Computed values

TiSi4C5 [I-4m2]; DFT-r2SCAN; ΔEf -0.28 eV/atom
Ti5Cu [Cmmm]; rev-vdW-DF2 (remark: doubtful: it includes the strain energy of another functional's geometry); ΔEf 0.02 eV/atom
SrLa2InN [P4/mmm]; MS-B86bl; ΔEf -0.75 eV/atom
InGaS3 [Cmc21]; rVV10; ΔEf -0.73 eV/atom